RPBE on r2SCAN geometries predicts that In solute in hexagonal Pd2Si (P-62m, no. 189) (rich limits set by the pure elements or spontaneous vacancies, ignoring other compounds) (remark: the same calculation in r2SCAN missed its lab check; this route is in doubt) has an equilibrium Ea for Pd-vacancy-assisted diffusion from the ground-state site, Pd-rich of 4.97 eV and an equilibrium activation energy Q for diffusion via Pd vacancies in the Si-rich limit, measured from its lowest-energy site of 1.33 eV.